Calculated properties

Q: What does DFT-r2SCAN give for PdCdIn4 [P4/mmm, #123] (remark: without LO-TO splitting)?
A: The highest zone-center phonon is 159 cm-1.

Q: What does MACE-MPA-0 (machine-learned potential) give for Sc3RuGa3Ge2 [P-62m, #189]?
A: The lowest optical phonon at the zone centre (negative if imaginary) is 99.19 cm⁻¹.